magnesium zinc telluride MgZn2Te3 in C2221 | PET-OMat-S (machine-learned potential) | heat of formation -0.6 eV atom⁻¹
TaNb2Au6Ga3 in Cmmm | TM (remark: doubtful: it includes the strain energy of another functional's geometry) | heat of formation -0.1 eV atom⁻¹
YZn2AlSi in Imm2 | DFT-PBEsol | B_0 94 GPa
cesium gold zinc telluride CsAuZnTe2 in Cmme | vdW-DF3-opt2 | calculated minimum direct band gap 1.668 eV
cesium ytterbium chloride Cs2YbCl4 in I4/mmm, +1.5% biaxial strain in the (001) plane | DFT (r2SCAN) | calculated minimum direct band gap 0.712 eV
Ag3PS4 in Pmn21 | MACE-MPA-0 (machine-learned potential) (remark: without LO-TO splitting) | maximum zone-center phonon frequency (no LO-TO splitting) 471 cm-1
rubidium silver indium fluoride Rb2AgInF6 in Fm-3m | HSE06+BSE | ground-state direct-exciton binding energy 1.731 eV
VNb2CN2 in I4/mmm | MACE-MPA-0 (machine-learned potential) | G_VRH 95.74 GPa | isotropic Young's modulus in the Voigt–Reuss–Hill (VRH) scheme 259.0 GPa | elastic stiffness coefficient c11 518.4 GPa | elastic stiffness coefficient c12 330.5 GPa | elastic stiffness coefficient c13 185.5 GPa | elastic stiffness coefficient c33 333.5 GPa
tantalum niobium sulfide Ta2NbS6 in Cm | r2SCAN+D3(BJ) | average DOS within approximately ±0.4 eV of the Fermi level 0.642 states/eV per atom | highest phonon frequency at q = 0 for the cell used in the calculation 403.9 cm-1 | mixing energy relative to TaS2 and NbS2 in the R3m structure -1.112 meV atom⁻¹
Ta3In intermetallic in P4/mmm, +2.4% biaxial strain in the (100) plane, other dimensions held | DFT (r2SCAN) | mean distance to the closest neighbouring atom 2.905 Å | shortest center-to-vertex distance in the Ta coordination polyhedron 2.860 Å | longest Ta–neighbour distance in the first coordination sphere 3.513 Å
AuGeSb in P213, on the lattice of AuSnSb | DFT-PBEsol | lowest optical phonon frequency at Γ (imaginary shown as negative) 45.86 cm-1
VPtGa2 intermetallic in P4/mmm | PET-OMat-S (machine-learned potential) | elastic stiffness coefficient c44 43.70 GPa | Hill-averaged Poisson ratio 0.377 | longitudinal wave speed c_L in a polycrystal 4.298 km s⁻¹ | S-wave velocity of the polycrystalline material 1.907 km s⁻¹ | Debye characteristic temperature from elastic data 261.2 K
V2MoFe intermetallic in Fm-3m | HSEsol | Hill-averaged Poisson ratio 0.284 | longitudinal wave speed c_L in a polycrystal 7.246 km s⁻¹ | S-wave velocity of the polycrystalline material 3.977 km s⁻¹ | Debye characteristic temperature from elastic data 570.2 K
lithium scandium telluride LiScTe2 in R-3m | DFT (LDA) (remark: doubtful: the gap is so narrow that the bands may be inverted) | harmonic average of the effective mass of holes over crystal directions 0.247 mₑ
scandium yttrium bismuth oxide Sc6YBiO12 in R-3 | hybrid DFT (HSE06) | calculated band-gap energy 4.0 eV
Cu2GaBTe4 in I-4, -0.5% uniaxial strain along [100] | rev-vdW-DF2 | calculated minimum direct band gap 0.518 eV
TaW4Nb in P-3m1 | hybrid DFT (HSE06) | heat of formation -0.1 eV atom⁻¹
magnesium zinc oxide Mg5ZnO6 in P-3m1, +1.5% biaxial strain in the (0001) plane | DFT (r2SCAN) | lattice parameter a 3.022 Å | unit cell dimension c 14.48 Å | density 4.102 g/cm³ | mean distance to the closest neighbouring atom 2.116 Å | shortest center-to-vertex distance in the Zn coordination polyhedron 2.147 Å | longest Zn–neighbour distance in the first coordination sphere 2.147 Å
SrNiGaGe2 in I4mm | hybrid DFT (HSE06) | average DOS within approximately ±0.2 eV of the Fermi level 0.251 states/eV per atom
Ca3BiBrCl2 in P4/mmm | DFT-PBEsol | harmonic average of the effective mass of holes over crystal directions 0.299 mₑ | G_VRH 20.70 GPa | isotropic Young's modulus in the Voigt–Reuss–Hill (VRH) scheme 51.28 GPa | elastic stiffness coefficient c11 77.52 GPa | elastic stiffness coefficient c12 9.16 GPa
NbZrCN in R3m | DFT-PBEsol | average DOS within approximately ±0.2 eV of the Fermi level 0.328 states/eV per atom | mean Fermi velocity ⟨v_F⟩ 6.773 10⁵ m/s | Drude ħω_p (rms average over x, y and z) 6.332 eV | free-carrier plasma energy in the ab plane 6.819 eV | free-carrier plasma energy in the c direction 5.223 eV | ⟨ρλ⟩ (orientational average) 9.183 10⁻¹⁶ Ω m²
ordered VSe0.25S1.75 in R3m | vdW-DF2 | heat of formation -0.9 eV atom⁻¹
WMo2Cr intermetallic in F-43m | BEEF-vdW | B_0 262 GPa
CaCuSi3 in I4mm | N12 | V/N 16 A^3/atom
CuNbAl2 intermetallic in P4/mmm | DFT (LDA) | heat of formation -0.4 eV atom⁻¹
ScInSe2 in P63/mmc, -2% biaxial strain in the (0001) plane | DFT (r2SCAN) | V/N 25 A^3/atom
scandium niobium boride Sc2NbB6 in P6/mmm | DFT-PBEsol | average DOS within approximately ±0.2 eV of the Fermi level 0.175 states/eV per atom | G_VRH 241.8 GPa | isotropic Young's modulus in the Voigt–Reuss–Hill (VRH) scheme 541.0 GPa | elastic stiffness coefficient c11 592.4 GPa | elastic stiffness coefficient c12 50.25 GPa | elastic stiffness coefficient c13 105.9 GPa
ordered Cd0.2Hg0.2Zn0.6S in R3m | mBJ | calculated band-gap energy 2.1 eV
MoNiCu intermetallic in P-6m2 | DFT-PBEsol | V/N 12 A^3/atom
SrCa2As2 in P-3m1 | SevenNet-l3i5 (machine-learned potential) (remark: without LO-TO splitting) | maximum zone-center phonon frequency (no LO-TO splitting) 197 cm-1
Mg2TiAl intermetallic in F222 | RPA@PBEsol (remark: doubtful: it includes the strain energy of another functional's geometry) | mixing energy relative to Ti3Al and Mg3Al in the I4/mmm structure 120.8 meV atom⁻¹
β-GaSe in P63/mmc, +1.5% uniaxial strain along [1-100], other dimensions held | rVV10 | lowest optical phonon frequency at Γ (imaginary shown as negative) 16.67 cm-1